First-principles data

Calculations on the gas-phase ion-pair formation e⁻ + TMDSO → CH3SiHOSiH(CH3)2⁺ (rearranged) + CH3⁻ + e⁻ (parent molecule: 1,1,3,3-tetramethyldisiloxane) with PBE0-D3(BJ)//ωB97X-D3(BJ) (remark: not checked against measurements) yield a minimum energy thermochemically required for the reaction at 0 K of 10.02 eV.
With r2SCAN-D4//ωB97X-D3(BJ), we obtain for the gas-phase ion-pair formation e⁻ + InBr3(NHMe2) → InBr2(NHMe2)⁺ + Br⁻ + e⁻ (remark: not checked against measurements) a minimum energy thermochemically required for the reaction at 0 K of 6.84 eV.
Calculations on the dissociative attachment process e + COBr → Br⁻ + CO in the gas phase with ωB97M-V//ωB97X-D3(BJ) (remark: not checked against measurements) yield a minimum energy thermochemically required for the reaction at 0 K of -3.38 eV.
Calculations on the gas-phase dissociative ionization e⁻ + MoCp2(OMe) → MoCp(OMe)⁺ + Cp + 2 e⁻ with PBE0-D3(BJ)//ωB97X-D3(BJ) (remark: not checked against measurements) yield a minimum energy thermochemically required for the reaction at 0 K of 8.99 eV.
With r2SCAN-D4//ωB97X-D3(BJ), we obtain for the gas-phase dissociative ionization e⁻ + InMe3(NCMe) → InMe2(NCMe)⁺ + CH3 + 2 e⁻ (NCMe: acetonitrile) (remark: not checked against measurements) a minimum energy thermochemically required for the reaction at 0 K of 7.36 eV.
Calculations on the gas-phase dissociative electron attachment e⁻ + GeCl2(py) → GeCl(py) + Cl⁻ (py: pyridine) with ωB97M-V//ωB97X-D3(BJ) (remark: not checked against measurements) yield a minimum energy thermochemically required for the reaction at 0 K of 0.52 eV.
Calculations on the gas-phase dissociative electron attachment e⁻ + P(NMe2)2 → P(NMe2) + NMe2⁻ with CCSD(T)//ωB97X-D3(BJ) (remark: not checked against measurements; spin-contaminated) yield a minimum energy thermochemically required for the reaction at 0 K of 2.25 eV.
Calculations on the gas-phase ion-pair formation e⁻ + GeH3Ph → GeH2Ph⁺ + H⁻ + e⁻ with r2SCAN-D4//ωB97X-D3(BJ) (remark: not checked against measurements) yield a minimum energy thermochemically required for the reaction at 0 K of 9.56 eV.
Calculations on Br⁺ fragment ion production via e⁻ + PFBr → PF + Br⁺ + 2e⁻ in the gas phase with PBE0-D3(BJ)//ωB97X-D3(BJ) (remark: not checked against measurements) yield a minimum energy thermochemically required for the reaction at 0 K of 14.69 eV.
Calculations on the gas-phase dissociative ionization e⁻ + In(MeCp)Me2 → In(MeCp)Me + CH3⁺ + 2 e⁻ with ωB97M-V//ωB97X-D3(BJ) (remark: not checked against measurements) yield a minimum energy thermochemically required for the reaction at 0 K of 12.28 eV.
With CCSD(T)//ωB97X-D3(BJ), we obtain for the gas-phase dissociative ionization e⁻ + SnH2(PMe3) → SnH2⁺ (as loosely held pieces) + PMe3 + 2 e⁻ (remark: not checked against measurements) a minimum energy thermochemically required for the reaction at 0 K of 8.90 eV.
Calculations on the process e⁻ + Ni(CO)(PH3) → Ni(PH3)⁻ + CO (DEA, gas phase) with CCSD(T)//ωB97X-D3(BJ) (remark: not checked against measurements; some of this molecule's thresholds have a large triples correction) yield a minimum energy thermochemically required for the reaction at 0 K of 2.20 eV.
With CCSD(T)//ωB97X-D3(BJ), we obtain for dissociative electron attachment to gas-phase RuBr producing Ru⁻ and Br (remark: not checked against measurements; an atom's spin-orbit lowering may be too small) a minimum energy thermochemically required for the reaction at 0 K of 2.15 eV.
With PBE0-D3(BJ)//ωB97X-D3(BJ), we obtain for the gas-phase dissociative ionization e⁻ + HfBr(NMe2) → Hf(NMe2)⁺ + Br + 2 e⁻ (remark: not checked against measurements; the spin-orbit correction may lower a closed shell slightly too much) a minimum energy thermochemically required for the reaction at 0 K of 10.45 eV.
Calculations on the gas-phase dissociative ionization e⁻ + c-C5H10 → C5H9 (SMILES [CH]1CCCC1) + H⁺ + 2 e⁻ (parent molecule: cyclopentane) with CCSD(T)//ωB97X-D3(BJ) yield a minimum energy thermochemically required for the reaction at 0 K of 17.69 eV.
Calculations on the gas-phase dissociative ionization e⁻ + BCl2(OiPr) → BCl(OiPr) + Cl⁺ + 2 e⁻ with PBE0-D3(BJ)//ωB97X-D3(BJ) (remark: not checked against measurements) yield a minimum energy thermochemically required for the reaction at 0 K of 18.04 eV.